{"compound": "InKS2", "space_group": "#166", "method": "PET-OMAD-S (machine-learned potential)", "lowest zone-center optical phonon frequency (negative if imaginary) [1/cm]": 97.51, "κl,avg (300 K) [W/(m·K)]": 2.491, "300 K lattice thermal conductivity (LTC) transverse to the c axis [W/(m·K)]": 2.726, "c-axis lattice thermal conductivity at 300 K [W/(m·K)]": 2.021, "orientation-averaged phonon thermal conductivity at 300 K for isotopically pure material [W/(m·K)]": 2.498}
{"compound": "Hf2ZrRh", "space_group": "P4/mmm", "method": "PBEsol", "N(E) within ~0.2 eV of EF [states/eV per atom]": 0.920, "modulus of rigidity (Hill average) [GPa]": 53.84, "Hill-averaged Young's modulus [GPa]": 142.6, "elastic tensor component C11 [GPa]": 198.5, "elastic tensor component C12 [GPa]": 122.5, "elastic tensor component C13 [GPa]": 101.9}
{"compound": "B4Rh2Ta", "space_group": "#71", "method": "SCAN+rVV10", "calculated energy band gap [eV]": 0.0}
{"compound": "Sr2Ge3Al", "space_group": "P-6m2", "method": "HISS", "volume [Å^3/atom]": 25}
{"compound": "MgCdZn2Te4", "space_group": "Amm2", "method": "DD-RSH-CAM", "calculated energy band gap [eV]": 2.5}
{"compound": "PdSb3Zr2", "space_group": "#115", "system": "+1.5% biaxial strain in the (001) plane", "method": "PBEsol", "N(E) within ~0.2 eV of EF [states/eV per atom]": 0.548, "elastic strain energy [meV per atom]": 5.109, "mean in-plane stress σ∥ (positive = tensile) [GPa]": 2.527}
{"compound": "CoPt3", "space_group": "#12", "method": "HSE06", "enthalpy of formation [eV atom⁻¹]": -0.3}
{"compound": "MgHgZn2Te4", "space_group": "I-42m", "method": "AM05", "calculated lowest direct band-gap energy E_dir [eV]": 0.914}
{"compound": "CdB2GeO6", "space_group": "R-3", "method": "SevenNet-0 (machine-learned potential)", "bulk modulus K [GPa]": 135}
{"compound": "CrRh", "space_group": "#51", "method": "PBEsol", "remark": "without LO-TO splitting", "highest Γ-point phonon frequency [1/cm]": 264}
{"compound": "Rh6ZnGaSn4", "space_group": "P6/mmm", "system": "on the lattice of Co6ZnGaSn4", "method": "BLYP+SOC", "calculated energy band gap [eV]": 0.0}
{"compound": "AsGaNa", "space_group": "#12", "system": "+1.12% shear strain between [001] and [010]", "method": "HSE06", "lowest zone-center optical phonon frequency (negative if imaginary) [1/cm]": 83.46}
{"compound": "SiTa", "space_group": "#63", "method": "HISS", "volume [Å^3/atom]": 15}
{"compound": "Ta4Mn", "space_group": "I4/m", "method": "RPA@r2SCAN", "enthalpy of formation [eV atom⁻¹]": -0.1}
{"compound": "ordered HfS1.25Te0.75", "space_group": "#6", "method": "HISS+SOC", "remark": "doubtful", "calculated lowest direct band-gap energy E_dir [eV]": 0.569}
{"compound": "Cu2K2S4Th", "space_group": "#12", "system": "+1.5% biaxial strain in the (100) plane", "method": "r²SCAN", "remark": "without LO-TO splitting", "highest Γ-point phonon frequency [1/cm]": 310}
{"compound": "Cl6InLuTl2", "space_group": "#146", "system": "on the lattice of ScTl2InCl6", "method": "PBEsol", "εs": 12}
{"compound": "BaLa2Ni", "space_group": "R3m", "method": "rev-vdW-DF2", "N(E) within ~0.2 eV of EF [states/eV per atom]": 1.433, "mean carrier speed at the Fermi energy [10⁵ m/s]": 1.681}
{"compound": "WMo2C3", "space_group": "Amm2", "method": "PET-OMat-S (machine-learned potential)", "lowest zone-center optical phonon frequency (negative if imaginary) [1/cm]": 158.6}
{"compound": "MgNbCu4", "space_group": "F-43m", "method": "HSE06", "N(E) within ~0.2 eV of EF [states/eV per atom]": 0.587, "modulus of rigidity (Hill average) [GPa]": 51.29, "Hill-averaged Young's modulus [GPa]": 135.4, "elastic tensor component C11 [GPa]": 172.8, "elastic tensor component C12 [GPa]": 102.0, "elastic tensor component C44 [GPa]": 65.77}
{"compound": "W6B3C", "space_group": "Amm2", "method": "r2SCAN+SOC", "volume [Å^3/atom]": 11}
{"compound": "CdCl2F2Rb2", "space_group": "#139", "method": "PBEsol", "elastic tensor component C13 [GPa]": 11.04, "elastic tensor component C33 [GPa]": 39.92, "elastic tensor component C44 [GPa]": 6.12, "νH": 0.301, "polycrystalline longitudinal elastic wave velocity vl [km s⁻¹]": 3.307, "aggregate shear-wave velocity VS [km s⁻¹]": 1.765}
{"compound": "ordered Mg0.2Zn0.8Te", "space_group": "#82", "method": "LMBJ", "calculated energy band gap [eV]": 2.7}
{"compound": "LiPtTiTl", "space_group": "#216", "method": "MACE-MPA-0 (machine-learned potential)", "volume [Å^3/atom]": 16}
{"compound": "AgCaF6Y", "space_group": "#143", "method": "PET-MAD-S 1.6 (machine-learned potential)", "bulk modulus K [GPa]": 94}
{"compound": "scheelite-type BaMoO4", "space_group": "I41/a", "system": "+1.6% uniaxial strain along [100]", "method": "PBEsol", "elastic strain energy [meV per atom]": 0.661, "stress along the uniaxial loading direction (positive for tension) [GPa]": 0.820}
{"compound": "MoTa2Ti", "space_group": "#216", "method": "r²SCAN", "calculated energy band gap [eV]": 0.0}
{"compound": "GeSi3", "space_group": "I-42d", "method": "r²SCAN", "enthalpy of formation [eV atom⁻¹]": 0.0}
{"compound": "MgSnTe2", "space_group": "#166", "system": "at 2 GPa", "method": "LDA", "volume [Å^3/atom]": 27}
{"compound": "β-GaS", "space_group": "P63/mmc", "system": "+1.2% shear strain between [1-100] and [0001]", "method": "LDA", "lowest zone-center optical phonon frequency (negative if imaginary) [1/cm]": 22.80}
{"compound": "S5TeZn6", "space_group": "#8", "system": "+2% uniaxial strain along [010], other dimensions held", "method": "HSE06", "lowest zone-center optical phonon frequency (negative if imaginary) [1/cm]": 51.12}
{"compound": "Cd4S2SeTe", "space_group": "#121", "method": "PBEsol", "enthalpy of formation [eV atom⁻¹]": -0.5}